Simulation summary

| Formula | Case | Functional | Remark | E_bind vs. free atom (> 0 if bound) [eV] |
|---|---|---|---|---|
| isolated Ni adatom on clean m-HfO2(-111) | without surface reaction | rev-vdW-DF2 | the same calculation in r2SCAN+rVV10 missed its lab check; rests on an intact structure that is metastable against reacting with the surface; the program warned about an electronic state | 1.99 |
| a single Co adatom on TiN(111), with a full layer of F in the places of the next N | unreacted with the surface | r2SCAN+rVV10 | this method missed its lab check; rests on an intact structure that is metastable against reacting with the surface; an idealized termination | 0.95 |
| single Pt adatom on a free monolayer of MoS2, with one top S in 16 missing | without surface reaction | rev-vdW-DF2 | the same calculation in r2SCAN+rVV10 missed its lab check; the program warned about an electronic state | 5.70 |
| single Ru adatom on β-Si3N4(10-10) with 4.5 NH2 and 4.5 NH per nm² | without surface reaction | HSE06+D3(BJ)//r2SCAN+rVV10 | the same calculation in r2SCAN+rVV10 missed its lab check; may include a change of the surface itself; rests on an intact structure that is metastable against reacting with the surface | 1.41 |
| adsorbed Au monomer on the p(2×2) buckled-dimer phase of clean Ge(100) | without surface reaction | PBEsol | the same calculation in r2SCAN+rVV10 missed its lab check; may include a change of the surface itself | 2.98 |
| adsorbed Ni monomer on ML 1T-SnS2 | with any surface reaction taken into account | r2SCAN+rVV10 | this method missed its lab check; it reacts with the surface, and a lower structure may well be missing | 4.37 |
| a single Mo adatom on Mo(110), with half a layer of O in threefold hollows (2×1) | including any reaction with the surface | PBEsol | the same calculation in r2SCAN+rVV10 missed its lab check; it reacts with the surface, and a lower structure may well be missing | 4.86 |
| isolated Ag adatom on Pt(111) | without surface reaction | RPBE | the same calculation in r2SCAN+rVV10 missed its lab check | 2.11 |
| single Ir adatom on α-cristobalite SiO2(101) with 4.9 Si-H per nm² | with any surface reaction taken into account | HSE06+D3(BJ)//r2SCAN+rVV10 | the same calculation in r2SCAN+rVV10 missed its lab check; may include a change of the surface itself; it reacts with the surface, and a lower structure may well be missing | 3.29 |
| single Mn adatom on a WSe2 monolayer | without surface reaction | HSE06+D3(BJ)//r2SCAN+rVV10 | the same calculation in r2SCAN+rVV10 missed its lab check | 0.44 |
| single Ni atom adsorbed on Si(111) with a monolayer of H (one atop each top-layer Si atom) | with any surface reaction taken into account | PBEsol | the same calculation in r2SCAN+rVV10 missed its lab check; an atom lies within the surface; it reacts with the surface, and a lower structure may well be missing | 4.91 |
| single Pd adatom on clean NiSi(010) (Pnma setting with b as the shortest axis) | with any surface reaction taken into account | r2SCAN+rVV10 | this method missed its lab check; it reacts with the surface, and a lower structure may well be missing; the thin slab distorts; the surface is metastable, as it has a lower form | 5.34 |
| single Co adatom on Si0.5Ge0.5(100)-(2×1), with one H on each dimer atom | with any surface reaction taken into account | rev-vdW-DF2 | the same calculation in r2SCAN+rVV10 missed its lab check; an atom lies within the surface; it reacts with the surface, and a lower structure may well be missing | 3.52 |
| individual Ni atom on an uncovered MgO(100) substrate | without surface reaction | HSE06+D3(BJ)//r2SCAN+rVV10 | the same calculation in r2SCAN+rVV10 missed its lab check; the program warned about an electronic state | 1.32 |
| isolated Mo adatom on Ta(110) | without surface reaction | RPBE | the same calculation in r2SCAN+rVV10 missed its lab check | 4.70 |
| individual Cu atom on an uncovered InP(110) substrate | without surface reaction | r2SCAN+rVV10 | this method missed its lab check; an atom lies within the surface | 2.75 |
| individual Mn atom on an uncovered GaN(10-10) substrate | without surface reaction | HSE06+D3(BJ)//r2SCAN+rVV10 | the same calculation in r2SCAN+rVV10 missed its lab check | 2.24 |
| single W adatom on fluorinated α-Al2O3(0001), with 15.3 bridging F per nm² | without surface reaction | rev-vdW-DF2 | the same calculation in r2SCAN+rVV10 missed its lab check | 0.15 |
| isolated Ni adatom on Ti(0001) | without surface reaction | PBEsol | the same calculation in r2SCAN+rVV10 missed its lab check; the program warned about an electronic state; the slab's magnetism may be an artefact | 5.60 |
| single Ag adatom on a WS2 monolayer | without surface reaction | HSE06+D3(BJ)//r2SCAN+rVV10 | the same calculation in r2SCAN+rVV10 missed its lab check | 0.71 |
| single Ir adatom on a MoSe2 monolayer | without surface reaction | r2SCAN+rVV10 | this method missed its lab check; rests on an intact structure that is metastable against reacting with the surface | 2.89 |
| single Ni adatom on bare W-terminated WC(0001) | without surface reaction | r2SCAN+rVV10 | this method missed its lab check | 4.55 |
| single Ti adatom on Ru(0001), with a quarter layer of O in hcp hollows (2×2) | with any surface reaction taken into account | RPBE | the same calculation in r2SCAN+rVV10 missed its lab check; it reacts with the surface, and a lower structure may well be missing | 6.34 |
| single Al adatom on 4H-SiC(0001), with one H on each top Si atom | without surface reaction | PBEsol | the same calculation in r2SCAN+rVV10 missed its lab check | 0.56 |
| Ti/β-Mo2N(001) (single adatom, clean surface) | without surface reaction | PBEsol | the same calculation in r2SCAN+rVV10 missed its lab check | 5.14 |
| a single Al adatom on bare tetragonal W2N(001), of the β-Mo2N type | unreacted with the surface | r2SCAN+rVV10 | this method missed its lab check; the slab's magnetism may be an artefact; the surface is metastable, as it has a lower form | 4.51 |
| isolated Ir adatom on Cu(100) | without surface reaction | RPBE | the same calculation in r2SCAN+rVV10 missed its lab check | 4.30 |
| individual W atom on an uncovered GaAs(110) substrate | with any surface reaction taken into account | r2SCAN+rVV10 | this method missed its lab check; it reacts with the surface, and a lower structure may well be missing | 4.02 |
| a single W adatom on bare wurtzite ZnO(10-10) | unreacted with the surface | PBEsol | the same calculation in r2SCAN+rVV10 missed its lab check; rests on an intact structure that is metastable against reacting with the surface | 2.86 |
| a single Ir adatom on monolayer MoTe2 | unreacted with the surface | rev-vdW-DF2 | the same calculation in r2SCAN+rVV10 missed its lab check | 3.66 |
| isolated Au adatom on Al(111) | without surface reaction | PBEsol | the same calculation in r2SCAN+rVV10 missed its lab check | 3.77 |
| individual Ir atom on an uncovered RuO2(110) substrate | without surface reaction | PBEsol | the same calculation in r2SCAN+rVV10 missed its lab check; rests on an intact structure that is metastable against reacting with the surface; the slab's magnetism may be an artefact | 4.75 |